We ran LDA on In-site Ge (site 2 of 3) in In4Zn3La2Mg (space group C222, #21) (site fraction 1/12) (remark: doubtful: it includes the strain energy of another functional's geometry) and found that its substitution energy E_sub is 0.2 eV.